{"compound": "ordered CdS0.25Se0.75", "space_group": "Pmm2, no. 25", "system": "Cl-on-S substitution, 1-in-4 replacement", "method": "HSE06", "calculated largest spacing between adjacent energy levels near the Fermi level [eV]": 1.422, "calculated electronic gap between occupied and empty levels [eV]": 0.000}
{"compound": "(110) Hf4CuZn3 surface", "space_group": "P4/mmm, no. 123", "system": "11.4 Å slab", "method": "PBEsol", "electronic density of states near the Fermi level (within about 0.2 eV) [states/eV per atom]": 0.943}